LaCu5PO [I4/mmm]
functional: r2SCAN+rVV10, from the Fermi surface
mean plasma frequency: 4.02 eV

tetragonal As2CsIn2 [No. 139]
functional: r2SCAN+rVV10, from the Fermi surface
mean plasma frequency: 3.73 eV

trigonal BeNi2Si2 [No. 164]
functional: PBEsol, from the Fermi surface
mean plasma frequency: 5.26 eV

tetragonal Ca3In4N3 [No. 139]
functional: r2SCAN+rVV10, from the Fermi surface
mean plasma frequency: 5.39 eV

trigonal AsSe3Zr3 [No. 156]
functional: r2SCAN, from the Fermi surface
mean plasma frequency: 1.88 eV

tetragonal In3Ir [No. 136]
functional: r2SCAN, from the Fermi surface
mean plasma frequency: 2.12 eV

CaGeN [P4/nmm]
functional: r2SCAN+rVV10, from the Fermi surface
mean plasma frequency: 5.59 eV

YRhGa2 [Cmcm]
functional: r2SCAN+rVV10, from the Fermi surface
mean plasma frequency: 4.72 eV

tetragonal BiCa3F4 [No. 123]
functional: r2SCAN+rVV10, from the Fermi surface
mean plasma frequency: 4.22 eV

Ba2N2Cl [C2/c]
functional: r2SCAN+rVV10, from the Fermi surface
mean plasma frequency: 2.45 eV

monoclinic BrCLa [No. 12]
functional: r2SCAN, from the Fermi surface
mean plasma frequency: 2.96 eV

V3S [I-42m]
functional: r2SCAN+rVV10, from the Fermi surface
mean plasma frequency: 1.94 eV